DFT results

β-Si3N4(0001) surface terminated with 6.0 Si-H and 6.0 NH groups per nm², HfCl4 adsorbed, A = 1.50 nm² per cell | transition-state theory on HSE06-D3(BJ)//r²SCAN+rVV10 (remark: not checked against measurements) | Arrhenius activation energy of molecular desorption (250 °C): 0.78 eV | log10 of the rate constant of molecular desorption in s⁻¹ (150 °C): 7.0 | log10 of the rate constant of molecular desorption in s⁻¹ (250 °C): 8.8 | log10 of the rate constant of molecular desorption in s⁻¹ (350 °C): 10.0 | log10 of the rate constant of molecular desorption in s⁻¹ (450 °C): 10.8